formula & symmetry & case & method & remark & result \\
\hline
3C-SiC & F-43m & Cr on Si's site, neutral, 2 unpaired electrons, 1e20 defects/cm³ & HSE06 (partly with r2SCAN force constants) + T-matrix and Boltzmann transport & the same calculation in r2SCAN missed its lab check; leaves out scattering by the defect's spin or reorientation; may not be converged in the phonon mesh; from a small supercell, whose images affect the defect strongly & κ_lat at 300 K with boundary scattering (L = 20 nm) 31.9 W m-1 K-1; κ_lat at 300 K with boundary scattering (L = 100 nm) 74.1 W m-1 K-1; κ_lat at 300 K with boundary scattering (L = 1000 nm) 142 W m-1 K-1 \\
monoclinic hafnium oxide & No. 14 & Al atom occupying a Hf lattice site (Al_Hf), charge +1, no free-carrier scattering, averaged over directions & PBEsol (partly with r2SCAN force constants) + T-matrix and Boltzmann transport & the same calculation in r2SCAN missed its lab check on dopants that give free carriers; the defect's scattering is probably a little low; the host's anharmonic force constants fit less well than usual; rough, as a distortion around the defect is nearly unstable & lattice thermal conductivity κ_L (300 K, 1e17 defects/cm³) 13.1 W m-1 K-1; lattice thermal conductivity κ_L (300 K, 1e18 defects/cm³) 13.1 W m-1 K-1; κ_lat(300 K) at a defect concentration of 1×10¹⁹ cm⁻³ 12.4 W m-1 K-1; lattice thermal conductivity at 300 K for a defect concentration of 1 × 10²⁰ cm⁻³ 9.15 W m-1 K-1; 300 K lattice thermal conductivity at a defect density of 1E21 cm-3 4.23 W m-1 K-1 \\
monoclinic gallium oxide & - & Fe atom occupying a Ga lattice site (Fe_Ga), octahedral Ga site, charge +2, 3 unpaired electrons, no free-carrier scattering, 1e20 defects/cm³, averaged over directions & PBEsol (partly with r2SCAN force constants) + T-matrix and Boltzmann transport & the same calculation in r2SCAN missed its lab check on dopants that give free carriers; leaves out scattering by the defect's spin or reorientation; the change in the bonds probably reaches beyond the atoms calculated; sensitive to a small gap between the defect's levels & lattice thermal conductivity at 300 K with defect scattering from the mass difference only 16.9 W m-1 K-1 \\
zinc-blende boron arsenide & - & P atom occupying a B lattice site (P_B), charge +2, no free-carrier scattering & PBEsol (partly with r2SCAN force constants) + T-matrix and Boltzmann transport & the same calculation in r2SCAN missed its lab check on dopants that give free carriers; from a small supercell, whose images affect the defect strongly & lattice thermal conductivity κ_L (300 K, 1e17 defects/cm³) 1240 W m-1 K-1; lattice thermal conductivity κ_L (300 K, 1e18 defects/cm³) 1150 W m-1 K-1; κ_lat(300 K) at a defect concentration of 1×10¹⁹ cm⁻³ 741 W m-1 K-1; lattice thermal conductivity at 300 K for a defect concentration of 1 × 10²⁰ cm⁻³ 272 W m-1 K-1; 300 K lattice thermal conductivity at a defect density of 1E21 cm-3 99.5 W m-1 K-1 \\
cubic indium oxide & - & In vacancy, C2-symmetric In site, charge -3, no free-carrier scattering, 1e20 defects/cm³ & r2SCAN + T-matrix and Boltzmann transport & this method missed its lab check on dopants that give free carriers; the defect's scattering is probably a little low; the change in the bonds probably reaches beyond the atoms calculated; a lower structure may have been missed; this charge state may not be the stable one & κ_lat at 300 K with boundary scattering (L = 20 nm) 3.18 W m-1 K-1; κ_lat at 300 K with boundary scattering (L = 100 nm) 4.92 W m-1 K-1; κ_lat at 300 K with boundary scattering (L = 1000 nm) 7.96 W m-1 K-1 \\
cubic diamond (carbon) & - & substitutional Pd atom (Pd_C), charge +2, no free-carrier scattering, 1e20 defects/cm³ & HSE06 (partly with r2SCAN force constants) + T-matrix and Boltzmann transport & the same calculation in r2SCAN missed its lab check on dopants that give free carriers; from a small supercell, whose images affect the defect strongly & κ_lat at 300 K with boundary scattering (L = 20 nm) 64.6 W m-1 K-1; κ_lat at 300 K with boundary scattering (L = 100 nm) 181 W m-1 K-1; κ_lat at 300 K with boundary scattering (L = 1000 nm) 363 W m-1 K-1 \\
wurtzite zinc oxide & - & Cu interstitial defect (Cu_i), charge +1, no free-carrier scattering, 1e20 defects/cm³, averaged over directions & r2SCAN + T-matrix and Boltzmann transport & this method missed its lab check on dopants that give free carriers; the defect's scattering is probably a little low & κ_lat at 300 K with boundary scattering (L = 20 nm) 8.64 W m-1 K-1; κ_lat at 300 K with boundary scattering (L = 100 nm) 14.3 W m-1 K-1; κ_lat at 300 K with boundary scattering (L = 1000 nm) 20.2 W m-1 K-1 \\
zinc-blende aluminum phosphide & No. 216 & Sb atom occupying a P lattice site (Sb_P), neutral, 1e20 defects/cm³ & PBEsol (partly with r2SCAN force constants) + T-matrix and Boltzmann transport & the same calculation in r2SCAN missed its lab check & κ_lat at 300 K with boundary scattering (L = 20 nm) 9.41 W m-1 K-1; κ_lat at 300 K with boundary scattering (L = 100 nm) 17.6 W m-1 K-1; κ_lat at 300 K with boundary scattering (L = 1000 nm) 26.7 W m-1 K-1 \\
diamond cubic Si & Fd-3m & Ta on Si's site, charge -1, 2 unpaired electrons, no free-carrier scattering, 1e20 defects/cm³ & r2SCAN + T-matrix and Boltzmann transport & this method missed its lab check on dopants that give free carriers; leaves out scattering by the defect's spin or reorientation & κ_lat at 300 K with boundary scattering (L = 20 nm) 12.4 W m-1 K-1; κ_lat at 300 K with boundary scattering (L = 100 nm) 22.3 W m-1 K-1; κ_lat at 300 K with boundary scattering (L = 1000 nm) 31.2 W m-1 K-1 \\
α-alumina & No. 167 & Gd atom occupying an Al lattice site (Gd_Al), neutral, 1e20 defects/cm³ & HSE06 (partly with r2SCAN force constants) + T-matrix and Boltzmann transport & the same calculation in r2SCAN missed its lab check; may not be converged in the phonon mesh & κ_lat perpendicular to c at 300 K 23.9 W m-1 K-1; lattice contribution to the thermal conductivity in the c direction at 300 K 24.9 W m-1 K-1 \\
rhombohedral ZnInGaO4 (indium gallium zinc oxide) & No. 160 & Na atom occupying a Zn lattice site (Na_Zn), ordered model, charge -1, no free-carrier scattering, 1e20 defects/cm³, averaged over directions & r2SCAN + T-matrix and Boltzmann transport & this method missed its lab check on dopants that give free carriers; the change in the bonds probably reaches beyond the atoms calculated; the real, disordered material conducts heat much less well & lattice thermal conductivity at 300 K with defect scattering from the mass difference only 23.5 W m-1 K-1 \\
zinc-blende GaAs & F-43m & C on Ga's site, charge +1, no free-carrier scattering, 1e20 defects/cm³ & HSE06 (partly with r2SCAN force constants) + T-matrix and Boltzmann transport & the same calculation in r2SCAN missed its lab check on dopants that give free carriers & lattice thermal conductivity at 300 K with defect scattering from the mass difference only 38.2 W m-1 K-1 \\
zinc-blende InP & F-43m & Sn on In's site, charge +1, no free-carrier scattering & r2SCAN + T-matrix and Boltzmann transport & this method missed its lab check on dopants that give free carriers; the defect's scattering is probably a little low & lattice thermal conductivity κ_L (300 K, 1e17 defects/cm³) 64.2 W m-1 K-1; lattice thermal conductivity κ_L (300 K, 1e18 defects/cm³) 64.1 W m-1 K-1; κ_lat(300 K) at a defect concentration of 1×10¹⁹ cm⁻³ 62.6 W m-1 K-1; lattice thermal conductivity at 300 K for a defect concentration of 1 × 10²⁰ cm⁻³ 52.7 W m-1 K-1; 300 K lattice thermal conductivity at a defect density of 1E21 cm-3 29.3 W m-1 K-1 \\
zinc-blende ZnSe & No. 216 & Mg atom occupying a Zn lattice site (Mg_Zn), neutral & PBEsol (partly with r2SCAN force constants) + T-matrix and Boltzmann transport & the same calculation in r2SCAN missed its lab check & lattice thermal conductivity κ_L (300 K, 1e17 defects/cm³) 18.2 W m-1 K-1; lattice thermal conductivity κ_L (300 K, 1e18 defects/cm³) 18.1 W m-1 K-1; κ_lat(300 K) at a defect concentration of 1×10¹⁹ cm⁻³ 18.0 W m-1 K-1; lattice thermal conductivity at 300 K for a defect concentration of 1 × 10²⁰ cm⁻³ 16.6 W m-1 K-1; 300 K lattice thermal conductivity at a defect density of 1E21 cm-3 11.2 W m-1 K-1 \\
α-germanium & - & substitutional N atom (N_Ge), charge -1, no free-carrier scattering, 1e20 defects/cm³ & HSE06 (partly with r2SCAN force constants) + T-matrix and Boltzmann transport & the same calculation in r2SCAN missed its lab check on dopants that give free carriers; from a small supercell, whose images affect the defect strongly; the force constants are rough & lattice thermal conductivity at 300 K with defect scattering from the mass difference only 57.4 W m-1 K-1; lattice thermal conductivity at 300 K with defect scattering from force-constant changes only 44.9 W m-1 K-1 \\
wurtzite AlN & P63mc & O on N's site, charge +1, no free-carrier scattering, 1e20 defects/cm³ & HSE06 (partly with r2SCAN force constants) + T-matrix and Boltzmann transport & the same calculation in r2SCAN missed its lab check on dopants that give free carriers; the defect's scattering is probably a little low & κ_lat perpendicular to c at 300 K 304 W m-1 K-1; lattice contribution to the thermal conductivity in the c direction at 300 K 274 W m-1 K-1 \\
beta-silicon nitride & - & Mg interstitial defect (Mg_i), charge +2, no free-carrier scattering, 1e20 defects/cm³, averaged over directions & r2SCAN + T-matrix and Boltzmann transport & this method missed its lab check on dopants that give free carriers; the defect's scattering is probably a little low; this method makes the pure crystal's conductivity far too high; rough, as an atom is too loosely held to be harmonic & κ_lat at 300 K with boundary scattering (L = 20 nm) 21.8 W m-1 K-1; κ_lat at 300 K with boundary scattering (L = 100 nm) 50.9 W m-1 K-1; κ_lat at 300 K with boundary scattering (L = 1000 nm) 100 W m-1 K-1 \\
zinc-blende aluminum arsenide & - & Se atom occupying an As lattice site (Se_As), charge +1, no free-carrier scattering, 1e20 defects/cm³ & PBEsol (partly with r2SCAN force constants) + T-matrix and Boltzmann transport & the same calculation in r2SCAN missed its lab check on dopants that give free carriers; the defect's scattering is probably a little low; the change in the bonds probably reaches beyond the atoms calculated & lattice thermal conductivity at 300 K with defect scattering from force-constant changes only 64.6 W m-1 K-1 \\
cubic MgO (magnesium oxide) & No. 225 & vanadium atom occupying a Mg lattice site, neutral, 3 unpaired electrons & HSE06 (partly with r2SCAN force constants) + T-matrix and Boltzmann transport & the same calculation in r2SCAN missed its lab check; leaves out scattering by the defect's spin or reorientation & lattice thermal conductivity κ_L (300 K, 1e17 defects/cm³) 54.9 W m-1 K-1; lattice thermal conductivity κ_L (300 K, 1e18 defects/cm³) 54.8 W m-1 K-1; κ_lat(300 K) at a defect concentration of 1×10¹⁹ cm⁻³ 54.2 W m-1 K-1; lattice thermal conductivity at 300 K for a defect concentration of 1 × 10²⁰ cm⁻³ 49.8 W m-1 K-1; 300 K lattice thermal conductivity at a defect density of 1E21 cm-3 33.5 W m-1 K-1 \\